Computed values

With DFT-r2SCAN, we obtain for orthorhombic VRhCoPt (Pmmm) (remark: doubtful) a near-Fermi-level density of states (DOS, window half-width ≈ 0.2 eV) of 0.627 states/eV per atom, a mean Fermi velocity ⟨v_F⟩ of 3.461 10⁵ m/s, a spin polarisation near the Fermi level of -82.31 % and a maximum site-projected spin moment of 1.717 μB.
Calculations on AuAlO2 (I-42d) with r2SCAN+rVV10 yield a near-Fermi-level density of states (DOS, window half-width ≈ 0.2 eV) of 0.388 states/eV per atom.